Calculated properties

tetragonal Hf<sub>2</sub>Sn in I4/mmm by DFT (r2SCAN) → volume 21.7 Å³ per atom
tetragonal Zr<sub>4</sub>GaSn<sub>3</sub>Po<sub>4</sub> in P-42m by DFT (r2SCAN) → volume 25.1 Å³ per atom
tetragonal TaW<sub>6</sub>Ir in P4/nmm by DFT (r2SCAN) → volume 16.0 Å³ per atom
tetragonal NaGdOs<sub>3</sub>Si<sub>3</sub> in P4/nmm by DFT (r2SCAN) → volume 17.8 Å³ per atom